Computed values

Formula & Space group & Functional & Remark & Result \\
\hline
In$_2$AlP$_3$ & I$\bar{4}$m2 & r2SCAN & no self-trapped carrier was found & stabilisation energy of the self-trapped hole relative to the delocalised hole 0.00 eV \\
Si$_2$N$_3$H & Cmc2$_1$ & r²SCAN+rVV10 & - & stabilisation energy of the self-trapped hole relative to the delocalised hole 0.30 eV; depth of the in-gap state of the self-trapped hole 1.03 eV \\
In4Te3 & Pnnm & r2SCAN & no self-trapped carrier was found & stabilisation energy of the self-trapped hole relative to the delocalised hole 0.00 eV \\
α-ZnP$_2$ & P4$_3$2$_1$2 & r2SCAN & no self-trapped carrier was found & stabilisation energy of the self-trapped hole relative to the delocalised hole 0.00 eV \\
spinel MgSc2Se4 & Fd-3m & r²SCAN+rVV10 & no self-trapped carrier was found & stabilisation energy of the self-trapped hole relative to the delocalised hole 0.00 eV \\
LuBiS$_3$ & Pnma & r2SCAN & no self-trapped carrier was found & stabilisation energy of the self-trapped hole relative to the delocalised hole 0.00 eV \\
Cd$_3$BeTe$_4$ & I$\bar{4}$2m & r²SCAN+rVV10 & no self-trapped carrier was found & stabilisation energy of the self-trapped hole relative to the delocalised hole 0.00 eV \\
Ba2BiSbO6 & R-3 & r2SCAN & no self-trapped carrier was found & stabilisation energy of the self-trapped hole relative to the delocalised hole 0.00 eV \\
Ca3In2O6 & Pbam & r2SCAN & - & stabilisation energy of the self-trapped hole relative to the delocalised hole 0.505 eV; depth of the in-gap state of the self-trapped hole 1.66 eV \\
Ca$_2$H$_3$Br & P$\bar{3}$m1 & r2SCAN & no self-trapped carrier was found & stabilisation energy of the self-trapped hole relative to the delocalised hole 0.00 eV \\
CuHg2AlS4 & I-42m & r2SCAN & - & stabilisation energy of the self-trapped hole relative to the delocalised hole 0.03 eV; depth of the in-gap state of the self-trapped hole 0.21 eV \\
defect chalcopyrite ZnGa$_2$Te$_4$ & I$\bar{4}$ & r2SCAN & no self-trapped carrier was found & stabilisation energy of the self-trapped hole relative to the delocalised hole 0.00 eV \\
MgHg$_2$Te$_3$ & Cc & r²SCAN+rVV10 & no self-trapped carrier was found & stabilisation energy of the self-trapped hole relative to the delocalised hole 0.00 eV \\
Cu$_2$Ga$_2$Te$_3$S & C2 & r2SCAN & no self-trapped carrier was found & stabilisation energy of the self-trapped hole relative to the delocalised hole 0.00 eV \\
MgO & - & r2SCAN & - & stabilisation energy of the self-trapped hole relative to the delocalised hole 0.33 eV; depth of the in-gap state of the self-trapped hole 1.12 eV \\
Ag$_2$InGaO$_4$ & P$\bar{3}$m1 & r2SCAN & no self-trapped carrier was found & stabilisation energy of the self-trapped hole relative to the delocalised hole 0.00 eV \\
NdCuOTe & P4/nmm & r²SCAN+rVV10 & no self-trapped carrier was found & stabilisation energy of the self-trapped hole relative to the delocalised hole 0.00 eV \\
TlScS$_2$ & P6$_3$/mmc & r2SCAN & no self-trapped carrier was found & stabilisation energy of the self-trapped hole relative to the delocalised hole 0.00 eV \\
ordered Mg$_{0.25}$Zn$_{0.75}$Te & I$\bar{4}$2m & r2SCAN & no self-trapped carrier was found & stabilisation energy of the self-trapped hole relative to the delocalised hole 0.00 eV \\
TbCuOS & P4/nmm & r2SCAN & no self-trapped carrier was found & stabilisation energy of the self-trapped hole relative to the delocalised hole 0.00 eV \\
BaZnOS & P6$_3$mc & r2SCAN & - & stabilisation energy of the self-trapped hole relative to the delocalised hole 0.26 eV; depth of the in-gap state of the self-trapped hole 0.96 eV \\
ordered Cd$_{0.25}$Zn$_{0.75}$Te & P$\bar{4}$3m & r²SCAN+rVV10 & no self-trapped carrier was found & stabilisation energy of the self-trapped hole relative to the delocalised hole 0.00 eV \\
SrCaPb & Pnma & r2SCAN & no self-trapped carrier was found & stabilisation energy of the self-trapped hole relative to the delocalised hole 0.00 eV \\
SrZrN$_2$ & R$\bar{3}$m & r2SCAN & no self-trapped carrier was found & stabilisation energy of the self-trapped hole relative to the delocalised hole 0.00 eV \\